{"compound": "hexagonal La2O3", "space_group": "P-3m1", "system": "Si on La's site, charge 0, spin 1/2, about Cs symmetry, nucleus: La with 7 O at 2.35 to 2.76 Å, 4.06 Å from the atom with the most spin, mean of 2 alike", "method": "PBEsol on HSE06 geometries", "remark": "hardly checked against measurements for such a metal; this charge is never the stable one; probably depends on the cell's size; the orbital term is left out, and may be large; the isotropic part lacks core polarization", "isotropic ¹³⁹La hyperfine coupling a [MHz]": 14.4, "axial ¹³⁹La hyperfine coupling b (A∥ = a + 2b) [MHz]": -0.23}